Co₃Cu₂ in P3̄m1 was studied in DFT-PBEsol, where its heat of formation equals 0.0 eV per atom.
A nitrogen substitutional (NC) in a sheet of carbon (1 in 32) was studied in DFT-PBEsol, where its unit-cell parameter a equals 2.454 Å, its geometric thickness (center to center of the outermost atoms) equals 0.000 Å, its average distance from the dopant site to its 3 nearest neighbors equals 1.404 Å and its per-atom area change ΔA/A_0 equals -0.390 %.